Task: estimate the DFT-PBE result for Na2TaNbO6 (sodium tantalum niobium oxide) (P4/mmm) (remark: doubtful: it includes the strain energy of another functional's geometry).
Answer: formation energy referenced to the Pm-3m phases of NaTaO3 and NaNbO3 0.292 meV/atom

Q: What does MACE-MPA-0 (machine-learned potential) give for Na3Ta2NbO9 (sodium tantalum niobium oxide) (P-3m1) (remark: doubtful: the cell and its end members may not have kept one structure)?
A: The formation energy referenced to the Pm-3m phases of NaTaO3 and NaNbO3 is -1.447 meV/atom.